Calculated properties

r²SCAN gives amorphous Si61La39 oxynitride with 17% N (remark: a learned potential made the glass) a dielectric constant κ (static) of 12.8.
r²SCAN predicts that non-crystalline zinc tin indium oxide (Sn/(Zn+Sn+In) = 0.31, In/(Zn+Sn+In) = 0.05) (remark: a learned potential made the glass) has a dielectric constant κ (static) of 14.4.
r²SCAN gives non-crystalline Hf₀.₅La₀.₂₄Sr₀.₂Nb₀.₀₆Ox (remark: a learned potential made the glass) a dielectric constant κ (static) of 19.0.
r²SCAN+rVV10 gives non-crystalline Al₀.₃₆Hf₀.₃₆Ti₀.₂₈Ox (remark: a learned potential made the glass) a mass density ρ_m of 6.120 g cm⁻³, a Young's modulus of 156 GPa, a ⟨CN_cation⟩ of 5.71, an average distance between bonded atoms of 1.983 Å and a ΔE_form of -3.44 eV/atom.
r²SCAN with HSE06's shift gives non-crystalline Si₀.₈₇Al₀.₁₃Ox (remark: a learned potential made the glass) a theoretical Tauc gap of 7.24 eV and a RI at 633 nm of 1.476.
r²SCAN gives a-Zr₀.₅₃Cu₀.₂Ni₀.₁₆Ta₀.₁₁ (remark: a learned potential made the glass) a mass density ρ_m of 8.218 g cm⁻³, an average CN of 12.3, an average distance between bonded atoms of 2.960 Å and a ΔE_form of -0.0683 eV/atom.
r²SCAN+rVV10 gives amorphous Zn49Si29Sn22 oxide (remark: a learned potential made the glass) a mass density ρ_m of 4.721 g cm⁻³, a Young's modulus of 89.9 GPa, a ⟨CN_cation⟩ of 4.51, an average distance between bonded atoms of 1.913 Å and a ΔE_form of -2.09 eV/atom.
r²SCAN with HSE06's shift predicts that non-crystalline Hf₀.₄₉Ba₀.₃Ti₀.₁₃Al₀.₀₈Ox (remark: a learned potential made the glass) has a theoretical Tauc gap of 4.76 eV and a RI at 633 nm of 1.955.
HSE06 predicts that amorphous Si52Al30Y18 oxide (remark: a learned potential made the glass) has a theoretical band gap (tail states included) of 5.77 eV.
r²SCAN predicts that amorphous Ta53Nb39Zr8 oxide (remark: a learned potential made the glass) has a dielectric constant κ (static) of 21.7.
r²SCAN+rVV10 gives non-crystalline hafnium lanthanum oxynitride (Hf₀.₆La₀.₄O₀.₇₉N₀.₆₇₃) (remark: a learned potential made the glass) a mass density ρ_m of 8.094 g cm⁻³, a Young's modulus of 104 GPa, a ⟨CN_cation⟩ of 5.77, an average distance between bonded atoms of 2.288 Å and a ΔE_form of -2.75 eV/atom.
r²SCAN+rVV10 predicts that non-crystalline zinc indium tin oxide (In/(Zn+In+Sn) = 0.2, Sn/(Zn+In+Sn) = 0.15) (remark: a learned potential made the glass) has a mass density ρ_m of 6.111 g cm⁻³, a Young's modulus of 101 GPa, a ⟨CN_cation⟩ of 4.76, an average distance between bonded atoms of 2.041 Å and a ΔE_form of -1.65 eV/atom.
r²SCAN+rVV10 predicts that non-crystalline Ge₀.₄₇S₀.₂₉Te₀.₂₄ (remark: a learned potential made the glass) has a mass density ρ_m of 4.513 g cm⁻³, a Young's modulus of 30.6 GPa, an average CN of 2.91, an average distance between bonded atoms of 2.499 Å and a ΔE_form of -0.0686 eV/atom.
r²SCAN predicts that SiBO<sub>x</sub>N<sub>y</sub> glass (Si:B = 60:40, O:N = 52:48) (remark: a learned potential made the glass) has a dielectric constant κ (static) of 5.31.
r²SCAN with HSE06's shift gives non-crystalline Te₀.₆₁Ge₀.₂₁Ga₀.₁₈ (remark: a learned potential made the glass) a RI at 1550 nm of 3.902.
r²SCAN predicts that non-crystalline Si₀.₃₉Hf₀.₃₆Al₀.₂₅Ox (remark: a learned potential made the glass) has a dielectric constant κ (static) of 8.39.
r²SCAN predicts that non-crystalline Si₀.₈Al₀.₁₄P₀.₀₆Ox (remark: a learned potential made the glass) has a dielectric constant κ (static) of 3.98.
r²SCAN+rVV10 predicts that non-crystalline Sb₀.₅₄Se₀.₃₁Ge₀.₁₅ (remark: a learned potential made the glass) has a mass density ρ_m of 5.590 g cm⁻³, a Young's modulus of 29.9 GPa, an average CN of 2.94, an average distance between bonded atoms of 2.712 Å and a ΔE_form of -0.0136 eV/atom.
r²SCAN with HSE06's shift gives non-crystalline Nb₀.₆₈La₀.₃₂Ox (remark: a learned potential made the glass) a theoretical Tauc gap of 4.43 eV and a RI at 633 nm of 2.094.
r²SCAN predicts that amorphous Al45Si28La27 oxide (remark: a learned potential made the glass) has a dielectric constant κ (static) of 12.0.
r²SCAN predicts that a-Fe₀.₆₄B₀.₂₁P₀.₁₅ (remark: a learned potential made the glass) has a mass density ρ_m of 6.788 g cm⁻³, an average CN of 11.4, an average distance between bonded atoms of 2.423 Å and a ΔE_form of -0.0833 eV/atom.
r²SCAN+rVV10 predicts that non-crystalline Sn₀.₅₆In₀.₂Si₀.₁₅Ga₀.₀₉Ox (remark: a learned potential made the glass) has a mass density ρ_m of 5.960 g cm⁻³, a Young's modulus of 120 GPa, a ⟨CN_cation⟩ of 5.49, an average distance between bonded atoms of 2.025 Å and a ΔE_form of -1.95 eV/atom.
r²SCAN with HSE06's shift predicts that non-crystalline Si₀.₅₁B₀.₂₂Ti₀.₁₄Mg₀.₁₃Ox (remark: a learned potential made the glass) has a theoretical Tauc gap of 4.66 eV and a RI at 633 nm of 1.603.
r²SCAN gives amorphous Si61Ge31Al8 oxide (remark: a learned potential made the glass) a dielectric constant κ (static) of 4.71.